Calculated properties

Crystal & Symmetry & Theory & Real permittivity ε′ at 633 nm & Dielectric loss factor ε″ at 633 nm wavelength \\
\hline
Ga₃Pd₂Sc₃ & P6̄2m & DFT-r2SCAN & -5.6 & 18 \\
cubic SRO & Pm3̄m & DFT-r2SCAN & 2.3 & 0.76 \\
MgSr₄Ba & P4/mmm & DFT-r2SCAN & -7.1 & 7.3 \\
CaAg3Au2 & C2/m & DFT-r2SCAN & -15 & 11 \\
NiMoWP₃ & C2/m & DFT-r2SCAN & 6.4 & 22 \\
SnZnCu₄La₂ & P3̄m1 & DFT-r2SCAN & -4.7 & 16 \\
Ni4CdP3 & Imm2 & DFT-r2SCAN & -0.23 & 20 \\
Pt5Cu2 & C2/c & DFT-r2SCAN & -15 & 23 \\
Ni3PtSi4 & P21/m & DFT-r2SCAN & 6.4 & 18 \\
GaHg₂AgSe₄ & I4̄2m & r²SCAN+rVV10 & 11 & 4.4 \\
Bi₂Au₆Sr & Immm & DFT-r2SCAN & -4.3 & 21 \\
SnTiHfC & P6̄m2 & DFT-r2SCAN & 4.9 & 17 \\